orthorhombic CaSO4(100)/scheelite-type ZrGeO4(112) junction, lattice match 2 | r2SCAN+rVV10 | interface separation energy: 1.30 J m-2 | shortest film–substrate distance: 1.98 Å | interface dipole: -1.26 eV
Fm-3m KF(100) on Fm-3m MgSe(100) | r2SCAN+rVV10 with HSE06 band edges | valence band offset of the film with respect to the substrate: -5.92 eV | conduction band offset of the film with respect to the substrate: -0.0616 eV